Calculated properties

Formula & Space group & System & Method & Remark & Result \\
\hline
W2IrRu & I4/mmm & - & hybrid DFT (HSE06) & - & mean atomic volume 14.6 Å3/atom \\
Al5AsSb4 & I-4 & - & mBJ & - & hole effective mass (harmonic mean over directions) 0.246 m₀ \\
BaSnTe2 & P4/mmm & - & hybrid DFT (HSE06) & - & computed VBM–CBM gap 1.00 eV \\
Sr2CdP2 & P3m1 & - & DFT-PBEsol & without LO-TO splitting & ω_max(Γ) 236 1/cm \\
ZrRu2Si & Fm-3m & 6 GPa & hybrid DFT (HSE06) & - & computed VBM–CBM gap 0.94 eV \\
CdZnSn2O6 & R3 & cell parameters taken from CoZnSn2O6 & hybrid DFT (HSE06) & - & computed VBM–CBM gap 3.46 eV \\
Ga6AlSb7 & R3m & - & hybrid DFT (HSE06) & - & computed lowest direct bandgap 0.845 eV \\
KSrHgSb & F-43m & - & DFT (r2SCAN) & - & mean atomic volume 33.3 Å3/atom \\
CaAlLaAg & P4mm & on the lattice of CaMgLaAg & BEEF-vdW & - & computed VBM–CBM gap 0.00 eV \\
BeHgS2 & Cm & +0.75% biaxial strain parallel to (001) & PET-OMat-S (machine-learned potential) & - & energy relative to the unstrained structure 0.683 meV atom⁻¹; direction-averaged in-plane stress σ_ip (positive for tension) 0.740 GPa \\
CaMnCl6 & C2 & - & r²SCAN+rVV10 & - & length of lattice vector a 6.464 Å; lattice parameter b 11.24 Å; c-axis length 6.065 Å; crystallographic density D_x 2.487 g/cm3; average distance from each atom to its closest neighbor 2.333 Å; β angle of the conventional unit cell 111.2 degrees \\
Co5Li & P4/mmm & - & DFT (r2SCAN) & - & mean atomic volume 11.3 Å3/atom \\
Zn2SiO4 & P-3m1 & - & vdW-DF-cx & - & hole effective mass (harmonic mean over directions) 1.312 m₀ \\
PdSi & P4/nmm & - & PET-OMAD-S (machine-learned potential) & - & B_0 160 GPa \\
Cs2CoCl5F & I4mm & - & LDA+U & - & largest single-site spin moment (m_max) 2.533 Bohr magnetons \\
AlIn3P2AsSb & P1 & - & DFT-PBEsol & - & hole effective mass (harmonic mean over directions) 0.111 m₀; G_Hill 29.91 GPa; aggregate Young's modulus Y (VRH) 77.07 GPa; maximum zone-centre vibrational frequency of the computational cell 403.9 1/cm; energy of mixing ΔE_mix (reference states: In4P2AsSb and Al4P2AsSb, both in space group I-4) 1.863 meV atom⁻¹; Poisson's ratio (Voigt–Reuss–Hill average) 0.288 \\
CaNi4O8 & R-3m & uniaxial ε_[0001] = -1.5%, ε_⊥ = 0 & HISS & - & computed VBM–CBM gap 2.27 eV \\
Ag2HfCl6 & P-31m & - & PET-OMAD-S+D3(BJ) (machine-learned potential) & - & G_Hill 6.81 GPa; aggregate Young's modulus Y (VRH) 18.55 GPa; single-crystal elastic constant C11 42.63 GPa; single-crystal elastic constant C12 25.32 GPa; single-crystal elastic constant C13 10.42 GPa; single-crystal elastic constant C33 31.40 GPa \\
PtPd3 & R-3m & - & PET-OMat-S (machine-learned potential) & - & min. optical phonon freq. at Γ (imag. as negative) 54.19 1/cm \\
HfMo2SiC4 & P3m1 & - & hybrid DFT (HSE06) & - & min. optical phonon freq. at Γ (imag. as negative) 70.84 1/cm \\
CdHg2ZnTeS3 & Cm & - & DFT (LDA) & doubtful: it includes the strain energy of another functional's geometry & E_f -0.39 eV atom⁻¹ \\
Ca2Ag3Sn & R-3m & - & SevenNet-l3i5 (machine-learned potential) & without LO-TO splitting & ω_max(Γ) 150 1/cm \\
InAl3As4 & P-43m & +1.6% [001] uniaxial strain & mBJ & - & computed lowest direct bandgap 2.073 eV \\
LiNbIrTl & F-43m & - & BEEF-vdW & - & hole effective mass (harmonic mean over directions) 0.273 m₀ \\